First-principles data

[MEAM (force field)] NiFe (100) [C2/m], slab thickness = 8.1 Å: surface energy γ = 1.94 J m⁻²
[WC] WMo2 (100) [Fmmm], slab thickness = 6.3 Å (remark: doubtful: it includes the strain energy of another functional's geometry): surface energy γ = 3.88 J m⁻²
[PET-MAD-S 1.6 (machine-learned potential)] lautite (CuAsS), (001) slab, slab thickness = 8.0 Å: surface energy γ = 1.11 J m⁻²
[PBE+U] Ti2N2O (110) [Cmc2_1], slab thickness = 5.2 Å (remark: doubtful: it includes the strain energy of another functional's geometry): surface energy γ = 1.18 J m⁻²
[r2SCAN] MoGeSi (110) [C2/m], slab thickness = 9.0 Å (remark: doubtful: it includes the strain energy of another functional's geometry): surface energy γ = 1.96 J m⁻²
[LDA] CsCl-type rhodium aluminide (110), slab thickness = 4.2 Å (remark: doubtful: it includes the strain energy of another functional's geometry): surface energy γ = 2.50 J m⁻²
[PBE] body-centered cubic niobium (111), slab thickness = 10.5 Å: surface energy γ = 2.40 J m⁻² [experiment: Nb (Im-3m): mean surface energy = 2.1 J/m² (high temperature, printed temperature unit doubtful)]
[SevenNet-0 (machine-learned potential)] CuPt-type PtAg (11-20), slab thickness = 8.3 Å: surface energy γ = 1.45 J m⁻²
[PBE] CuCrS2 (copper chromium disulfide) [R3m], (11-20) slab, slab thickness = 5.2 Å (remark: doubtful: it includes the strain energy of another functional's geometry): surface energy γ = 0.66 J m⁻²
[EAM (force field)] PdAu (110) [P4/nmm], slab thickness = 8.1 Å: surface energy γ = 1.30 J m⁻²
[LDA] CoAlO3 (0001) [R-3], slab thickness = 8.6 Å: surface energy γ = 1.85 J m⁻²
[LDA] rhombohedral bismuth (11-20) [R-3m], slab thickness = 6.9 Å (remark: doubtful: it includes the strain energy of another functional's geometry): surface energy γ = 0.57 J m⁻² [experiment: Bi (phase not stated): mean surface energy = 0.501 J/m² (509 to 518 K)]
[PBEsol] MgPbSSe [R3m], (11-20) surface, 6.1 Å film (remark: doubtful: it includes the strain energy of another functional's geometry): surface energy γ = 0.71 J m⁻²
[PET-OMat-S (machine-learned potential)] PbGeSSe (110) [Pmn2_1], slab thickness = 7.6 Å: surface energy γ = 0.23 J m⁻²
[SevenNet-l3i5 (machine-learned potential)] hexagonal iron telluride (11-20), slab thickness = 6.0 Å: surface energy γ = 0.64 J m⁻²
[PBE] YSc2In2N5 (100) [C2/m], slab thickness = 9.4 Å (remark: doubtful: it includes the strain energy of another functional's geometry): surface energy γ = 2.16 J m⁻²
[MEAM (force field)] CoPd [Fd-3m], (001) surface, 5.6 Å film: surface energy γ = 1.99 J m⁻²
[PBE] TaW (100) [Cmmm], slab thickness = 14.4 Å (remark: doubtful: it includes the strain energy of another functional's geometry): surface energy γ = 3.52 J m⁻²
[MACE-MPA-0 (machine-learned potential)] ordered Zn0.5Cd0.5O (110) [P4/mmm], slab thickness = 11.5 Å: surface energy γ = 0.36 J m⁻²
[PET-MAD-S 1.6 (machine-learned potential)] NbWCN (11-20) [P3m1], slab thickness = 5.9 Å: surface energy γ = 3.26 J m⁻²
[PBE] NbPS (001) [Immm], slab thickness = 12.0 Å: surface energy γ = 1.15 J m⁻²
[rev-vdW-DF2] Pb3Se2Te (010) [C2/c], slab thickness = 6.6 Å (remark: doubtful: it includes the strain energy of another functional's geometry): surface energy γ = 0.60 J m⁻²
[PET-MAD-S 1.6 (machine-learned potential)] PtCu (11-20) [P-6m2], slab thickness = 5.5 Å: surface energy γ = 2.09 J m⁻²
[LDA] HInO2 (110) [Pmn2_1], slab thickness = 13.6 Å (remark: doubtful: it includes the strain energy of another functional's geometry): surface energy γ = 1.13 J m⁻²